DFT results

| formula | case | theory | remark | result |
|---|---|---|---|---|
| the gas-phase dissociation AgI⁺ → Ag + I⁺ | - | ωB97M-V//ωB97X-D3(BJ) | not checked against measurements; includes a large, rough spin-orbit shift | dissociation energy at 0 K 4.28 eV |
| silicon (100)-(2×1) with a single hydrogen on each dimer atom | etch step (*Si)2(*SiH)SiH + HF(g) → (*Si)(*SiH)SiHF + *SiH (HF breaking the Si-Si back bond), 1.18 nm² cell | ωB97M-V//r2SCAN+rVV10 with a CCSD(T) cluster correction | not checked against measurements | E_ads of the reactant prior to reaction (more negative = stronger binding) -0.17 eV; E(product) − E(separated reactants) -0.42 eV |
| a parallel bilayer of InSe sliding from AbbA BccB to AbbA CaaC stacking | at +4% biaxial strain, sites lettered from the bottom, anions in capitals | optB86b-vdW | not checked against measurements; sensitive to the choice of valence shells | line energy of a shear domain wall in the Frenkel-Kontorova model 0.687 eV/nm; tensile domain wall energy (Frenkel-Kontorova model) 1.076 eV/nm; width of a tensile stacking boundary according to the Frenkel-Kontorova model 4.53 nm |
| orthorhombic Hf₀.₅Zr₀.₅O₂(100) slab supported on non-crystalline Al₂O₃ | O atom (bonded to 2 Al at 1.77 to 1.93 Å and 1 Zr at 2.15 Å; 2.4 Å from the defect's centre; 1.0 Å into the amorphous Al2O3 from the interface) at interstitial H (charge -1; 2.3 Å into the amorphous Al2O3 from the interface) in a stack | PBEsol ΔSCF on HSE06 geometries | atoms' shifts narrowly missed their lab check; one small model of the interface; the alloy is an ordered stand-in; includes a wider rearrangement of the stack; atoms move off their sites; includes this model's interface dipole | core-level O 1s binding-energy shift (relative to the mean line inside the orthorhombic Hf0.5Zr0.5O2 without the defect) -0.07 eV; initial-state part of the O 1s shift (relative to the mean line inside the orthorhombic Hf0.5Zr0.5O2 without the defect) -0.61 eV; final-state term of ΔE_B(O 1s) relative to the mean E_B inside defect-free orthorhombic Hf₀.₅Zr₀.₅O₂ 0.54 eV |
| free-standing (010) slab of monoclinic (P21/c) ZrO₂ with 12 cation layers | bare | r2SCAN+rVV10 | not checked against measurements; the k-mesh can miss a band edge | IP (average of both sides) 8.08 eV; depth of the conduction band minimum below the vacuum level, averaged over both faces 4.17 eV; computed energy gap (counting any surface states) 3.91 eV |
| near-interfacial As DB backed by one Al and two Ga in the Al₂O₃/GaAs(001) heterostructure (As-terminated substrate) | 1.0 Å into the GaAs from interface 2, the lower As-terminated (001) face of GaAs against Al2O3, total charge +1, reaction: among the atoms of As-H + H in a bond of the channel, a step that breaks As-Al and As-H and forms As-H and Ga-As | r2SCAN + transition-state theory with a kT/h prefactor | one path at one site in one model; a more direct path may be much lower; not checked against measurements | common logarithm of the forward rate coefficient in s⁻¹, with zero-point correction, at 125 °C 6.0; common logarithm of the forward rate coefficient in s⁻¹, with zero-point correction, at 400 °C 9.1; log10 k_r (s⁻¹, ZPE-corrected, T = 125 °C) -6.3; log10 k_r (s⁻¹, ZPE-corrected, T = 400 °C) 1.8 |
| gaseous Ir(PF3)4⁺ | singlet, cation of: tetrakis(trifluorophosphine)iridium | ωB97X-D3(BJ) | - | distance between the central Ir atom and a coordinating P atom 2.256 Å; smallest P–Ir–P bond angle 90 degrees; maximum P-Ir-P angle 170 degrees |
| OSG network (SiCOH) of composition Si₃₂C₁₆O₄₈H₃₂ whose bridging units are 25% CH₂ | reaction Si-O + NH3 → Si-NH2 + H-O of one molecule with one Si-O bond, at one 1.62 Å bond picked as typical, with the attacked Si bonded to 4 O, and the leaving O to 2 Si at an angle of 144° to the bond | r2SCAN on r2SCAN+rVV10 geometries | barely checked against measurements; the glass is a bond-switching model; probably about 0.2 eV too low, to judge by coupled cluster on molecules | transition-state energy relative to the gas-phase molecule and pristine glass 2.15 eV; activation energy relative to the molecule's lowest-energy state next to the bond 2.08 eV |